We ran DFT (r2SCAN) on W2CrMn5B2 (P4/mbm, tetragonal) and found that its average net Bader charge per W atom is 0.43 e, its average net Bader charge per Cr atom is 0.32 e, its average net Bader charge per Mn atom is 0.17 e and its average net Bader charge per B atom is -1.02 e. When LuTiGe (P4/nmm, tetragonal) is calculated with DFT (r2SCAN), the average net Bader charge per Lu atom is 1.47 e, the average net Bader charge per Ti atom is 0.73 e and the average net Bader charge per Ge atom is -2.20 e. When Hf5Co2Ir (I4/mcm, tetragonal) is calculated with DFT (r2SCAN), the average net Bader charge per Hf atom is 1.31 e, the average net Bader charge per Co atom is -1.76 e and the average net Bader charge per Ir atom is -3.04 e. We ran DFT (r2SCAN) on La2OsAgC (P4/mmm, tetragonal) and found that its average net Bader charge per La atom is 1.54 e, its average net Bader charge per Os atom is -0.63 e, its average net Bader charge per Ag atom is -0.97 e and its average net Bader charge per C atom is -1.47 e. We ran DFT (r2SCAN) on Li2CuHgF8 (C2/m) and found that its average net Bader charge per Li atom is 0.93 e, its average net Bader charge per Cu atom is 1.63 e, its average net Bader charge per Hg atom is 1.61 e and its average net Bader charge per F atom is -0.64 e. We ran r2SCAN+U on NiMn2O4 (Fdd2, orthorhombic) and found that its average net Bader charge per Ni atom is 1.35 e, its average net Bader charge per Mn atom is 1.80 e and its average net Bader charge per O atom is -1.24 e. We ran DFT (r2SCAN) on Ca2AgAu7 (P-4m2, tetragonal) and found that its average net Bader charge per Ca atom is 1.49 e, its average net Bader charge per Ag atom is 0.17 e and its average net Bader charge per Au atom is -0.45 e. When Rb2Cu2SeS (Amm2, orthorhombic) is calculated with r2SCAN+rVV10, the average net Bader charge per Rb atom is 0.80 e, the average net Bader charge per Cu atom is 0.20 e, the average net Bader charge per Se atom is -0.97 e and the average net Bader charge per S atom is -1.04 e. We ran DFT (r2SCAN) on CaScMg2Pd4 (R-3m, rhombohedral) and found that its average net Bader charge per Ca atom is 1.33 e, its average net Bader charge per Sc atom is 1.64 e, its average net Bader charge per Mg atom is 1.54 e and its average net Bader charge per Pd atom is -1.51 e. We ran r2SCAN+rVV10 on In6Te7 (P2_1/m, monoclinic) and found that its average net Bader charge per In atom is 0.76 e and its average net Bader charge per Te atom is -0.65 e. When Zr4AlC2Se (P-6m2, hexagonal) is calculated with DFT (r2SCAN), the average net Bader charge per Zr atom is 1.67 e, the average net Bader charge per Al atom is -0.95 e, the average net Bader charge per C atom is -2.21 e and the average net Bader charge per Se atom is -1.29 e. We ran DFT (r2SCAN) on V8Cr (I4/mmm, tetragonal) and found that its average net Bader charge per V atom is 0.08 e and its average net Bader charge per Cr atom is -0.64 e.